Within harmonic transition-state theory on RPBE//rev-vdW-DF2, *Mo(CH3) → *Mo + *CH3 on Mo(110) is found to have a 200 °C forward rate constant, log10(k/s⁻¹) of 11.4, a 300 °C forward rate constant, log10(k/s⁻¹) of 11.6, a 400 °C forward rate constant, log10(k/s⁻¹) of 11.7 and a log10 of the reverse rate coefficient in s⁻¹ per surface site at 300 °C, for unit coverages of the reacting species of 8.9.
the reaction RuO(Cp)* → Ru(Cp)* + O* on Ru(10-11) was studied in harmonic transition-state theory on RPBE//rev-vdW-DF2, where its 200 °C forward rate constant, log10(k/s⁻¹) equals 11.4, its 300 °C forward rate constant, log10(k/s⁻¹) equals 11.6, its 400 °C forward rate constant, log10(k/s⁻¹) equals 11.8 and its log10 of the reverse rate coefficient in s⁻¹ per surface site at 300 °C, for unit coverages of the reacting species equals 5.7.